Q: What does r2SCAN give for O vacancy with added H near the amorphous HfO2/amorphous SiO2 interface (in the amorphous HfO2, 5.5 Å away from interface 1) (remark: one site in one model; a lower structure may be missing; not checked against measurements)?
A: The binding energy (positive if bound) relative to a free H atom (Fermi level at mid-gap of amorphous HfO2) is 3.04 eV.

Task: estimate the HISS result for S replacing one Si atom near the interface of the Si4O5N2/Si(001) stack after H addition (d_int = 2.9 Å (in Si, from interface #1)) (remark: one site in one model; not checked against measurements).
Answer: binding energy (positive if bound) relative to a free H atom (charge +1 before and after) 3.07 eV, binding energy (positive if bound) relative to a free H atom (charge 0 before and after) 2.92 eV, binding energy (positive if bound) relative to a free H atom (Fermi level at the VBM of Si) 2.70 eV, binding energy (positive if bound) relative to a free H atom (Fermi level at mid-gap of Si) 3.07 eV and binding energy (positive if bound) relative to a free H atom (Fermi level at the CBM of Si) 2.92 eV

Task: estimate the r2SCAN result for Al on Ga's site with added H near the interface of amorphous SiO2 on β-Ga2O3(-201) (β-Ga2O3, 2.5 Å from interface 1) (remark: one site in one model; includes a wider rearrangement of the stack; not checked against measurements).
Answer: binding energy (positive if bound) relative to a free H atom (Fermi level at the VBM of β-Ga2O3) 4.34 eV

Task: estimate the HSE06 result for P on Si's site with added H near the interface of nitrided SiO2 on the polar faces of 4H-SiC (interface 1 of nitrided SiO2 on Si-face 4H-SiC (0001), 5.8 Å into the 4H-SiC) (remark: one site in one model; not checked against measurements).
Answer: binding energy (positive if bound) relative to a free H atom (charge +1 before and after) -0.32 eV, binding energy (positive if bound) relative to a free H atom (Fermi level at mid-gap of 4H-SiC) 0.13 eV and binding energy (positive if bound) relative to a free H atom (Fermi level at the CBM of 4H-SiC) 1.70 eV

Q: What does HSE06 give for near-interface C_O plus H in an a-Al2O3/a-InGaZnO4 stack (in the amorphous InGaZnO4, 6.3 Å away from interface 2) (remark: one site in one model; includes a wider rearrangement of the stack; an unsure charge correction; the passivant doesn't stay bonded at the defect; not checked against measurements)?
A: The binding energy (positive if bound) relative to a free H atom (charge +4 before and after) is 0.12 eV.

Task: estimate the r2SCAN result for Si on Ga's site with added H near the interface of Al2O3 on Al0.25Ga0.75N(0001) (Al2O3/Al0.25Ga0.75N interface 1, gallium-polar (0001) orientation of the Al0.25Ga0.75N, 3.4 Å into the Al0.25Ga0.75N) (remark: one site in one model; not checked against measurements).
Answer: binding energy (positive if bound) relative to a free H atom (Fermi level at the CBM of Al0.25Ga0.75N) 1.31 eV

Task: estimate the r2SCAN result for O vacancy with added H near the amorphous Hf0.5Zr0.5O2/amorphous SiO2 interface (in the amorphous Hf0.5Zr0.5O2, 0.3 Å away from interface 1) (remark: one site in one model; a lower structure may be missing; not checked against measurements).
Answer: binding energy (positive if bound) relative to a free H atom (Fermi level at mid-gap of amorphous Hf0.5Zr0.5O2) 2.97 eV

Q: What does HSE06 give for N on O's site with added H near the interface of amorphous SiO2 on amorphous InGaZnO4 (6.3 Å into the amorphous InGaZnO4 from interface 2) (remark: one site in one model; includes a wider rearrangement of the stack; an unsure charge correction; the passivant doesn't stay bonded at the defect; not checked against measurements)?
A: The binding energy (positive if bound) relative to a free H atom (charge +3 before and after) is 3.35 eV.

Q: What does HISS give for the oxygen vacancy after H addition in the near-interface region of Al2O3 (amorphous) on In2O3(001) (bixbyite) (in the amorphous Al2O3, 0.0 Å away from interface 2) (remark: one site in one model; includes a wider rearrangement of the stack; a lower structure may be missing; the passivant doesn't stay bonded at the defect; not checked against measurements)?
A: The binding energy (positive if bound) relative to a free H atom (Fermi level at the VBM of bixbyite In2O3) is 5.94 eV and the binding energy (positive if bound) relative to a free H atom (Fermi level at mid-gap of bixbyite In2O3) is 4.17 eV.

Task: estimate the HSE06 result for a Si dangling bond (backed by two Si and one O) with added H near the interface of Al-doped HfO2/SiO2 on Si(001) (distance from interface 1 0.6 Å, within Si, upper (001) face adjoining SiO2) (remark: one site in one model; a lower structure may be missing; this method missed its lab check).
Answer: binding energy (positive if bound) relative to a free H atom (charge 0 before and after) 3.64 eV, binding energy (positive if bound) relative to a free H atom (Fermi level at the VBM of Si) 3.34 eV, binding energy (positive if bound) relative to a free H atom (Fermi level at mid-gap of Si) 3.64 eV and binding energy (positive if bound) relative to a free H atom (Fermi level at the CBM of Si) 3.64 eV

Q: What does r2SCAN give for N_Si–H complex near the SiO2/Si(001) interface (model 2) (in the amorphous SiO2, 0.8 Å away from interface 1) (remark: one site in one model; includes a wider rearrangement of the stack; not checked against measurements)?
A: The binding energy (positive if bound) relative to a free H atom (charge -1 before and after) is 1.32 eV.

Task: estimate the HISS result for a P vacancy with added H near the interface of pseudomorphic In0.5Ga0.5As on InP(001) (2.3 Å into the InP from interface 1) (remark: one site in one model; not checked against measurements).
Answer: binding energy (positive if bound) relative to a free H atom (Fermi level at the CBM of In0.5Ga0.5As) 2.49 eV

Q: What does HSE06 give for near-interface C_O plus H in an a-Al2O3/a-InGaZn4O7 stack (in the amorphous InGaZn4O7, 1.9 Å away from interface 1) (remark: one site in one model; includes a wider rearrangement of the stack; not checked against measurements)?
A: The binding energy (positive if bound) relative to a free H atom (charge +3 before and after) is 2.30 eV, the binding energy (positive if bound) relative to a free H atom (charge +1 before and after) is 3.18 eV, the binding energy (positive if bound) relative to a free H atom (charge -1 before and after) is 2.72 eV and the binding energy (positive if bound) relative to a free H atom (Fermi level at the CBM of amorphous InGaZn4O7) is 2.54 eV.

Task: estimate the HSE06 result for O vacancy with added H near the amorphous HfO2/amorphous In2O3 interface (in the amorphous HfO2, 5.4 Å away from interface 1) (remark: one site in one model; the defect moves or rebonds away from this site; a lower structure may be missing; the passivant doesn't stay bonded at the defect; includes a wider rearrangement of the stack; not checked against measurements).
Answer: binding energy (positive if bound) relative to a free H atom (Fermi level at the VBM of amorphous In2O3) 5.28 eV, binding energy (positive if bound) relative to a free H atom (Fermi level at mid-gap of amorphous In2O3) 4.26 eV and binding energy (positive if bound) relative to a free H atom (Fermi level at the CBM of amorphous In2O3) 3.24 eV